When InGeP (P6₃mc) (-4.5% biaxial strain in (112̄0), no Poisson relaxation) is calculated with DFT-PBEsol, the R at 589 nm is 70.72 %, the RI at 589 nm is 2.923, the optical constant k at λ = 589 nm is 4.954, the RI at 193 nm is 0.568 and the optical constant k at λ = 193 nm is 2.478.
We ran DFT (r2SCAN) on Co₃GaAl₂ (I4/mmm) (56% unlike-species pairs, I4/mmm ordering) and found that its R at 589 nm is 48.60 %, its RI at 589 nm is 2.677, its optical constant k at λ = 589 nm is 2.704, its RI at 193 nm is 2.664 and its optical constant k at λ = 193 nm is 2.054.
We ran DFT (r2SCAN) on Au2Ag2Ga (P4/mbm) and found that its R at 589 nm is 80.45 %, its RI at 589 nm is 0.961, its optical constant k at λ = 589 nm is 3.978 and its optical constant k at λ = 193 nm is 1.400.
We ran DFT (r2SCAN) on TaCo₂Pd (Pmmn) and found that its R at 589 nm is 54.86 %, its RI at 589 nm is 3.922, its optical constant k at λ = 589 nm is 3.245, its RI at 193 nm is 1.262 and its optical constant k at λ = 193 nm is 2.148.